compound, case, theory, remark, result
amorphous oxide with a metal composition of In:Ga:Zn = 1:3:2, "O atom (bonded to 2 In, 1 Ga and 1 Zn; to 1 In, 1 Ga and 1 Zn without the defect; 2.50 Å from the defect) at interstitial H (charge -1; as a hydroxyl; nearest metals Ga at 2.4 Å, Zn at 2.6 Å, In at 2.9 Å, Zn at 3.0 Å and Zn at 3.0 Å)", r²SCAN, "not checked against measurements; a learned potential made the glass; metals trap two of the electrons, and in HSE06 such forms are almost never as stable as charge +1; includes a lasting rearrangement of the glass; without the cell's charged background, about 0.2 eV higher per unit of positive charge; with the core hole its sign may differ", initial-state O 1s binding-energy shift (relative to its element's mean in the defect-free film) -0.32 eV; initial-state O 1s binding-energy shift (relative to the same atom without the defect) -0.36 eV
bixbyite In2O3, "Fe at the In position (Fe_In), 1×10²⁰ cm⁻³ of neutral defects at In(S6) sites, each with 5 unpaired electrons", PBEsol (partly with r2SCAN force constants) + T-matrix and Boltzmann transport, the same calculation in r2SCAN missed its lab check; leaves out scattering by the defect's spin or reorientation, reduction of the lattice thermal conductivity at 300 K 3.0 %; added thermal resistivity at 300 K 2.4 m K/kW